Calculated properties

With DFT-r2SCAN, we obtain for Sc7HfAg4Ga4(100) (P-43m) a surface energy of 1.66 J/m2.